Computed values

Rh2PtIn (I4/mmm) | PET-MAD-S 1.6 (machine-learned potential) | volume: 15.4 Å³/atom
Rb2Li4PSb (Pmm2) | DFT (PBEsol) | electron effective mass: 0.24 m_e
WAlS4 (Cmmm) | DFT (PBEsol) | volume: 18.6 Å³/atom
Hf2TiSe3Te3 (P3m1), at 2 GPa | rVV10 | lowest optical phonon at the zone centre (negative if imaginary): 23.66 cm⁻¹
ScGaAl2N4 (P2/m) | MACE-MPA-0+D3(BJ) (machine-learned potential) (remark: without LO-TO splitting) | highest zone-center phonon: 691 cm-1
Sc₃Zn₂Sn (P4/mmm, #123) | r2SCAN meta-GGA | theoretical band gap: 0.00 eV
ordered In₀.₈Al₀.₂P (I4̄m2, #119) | revTPSS | formation energy: -0.23 eV/atom
CdHg₅S₂Se₄ (P1, #1), +1% biaxial strain parallel to (001) | Stillinger-Weber (force field) | energy relative to the unstrained cell: 1.572 meV/atom | mean in-plane stress, positive in tension: 0.920 GPa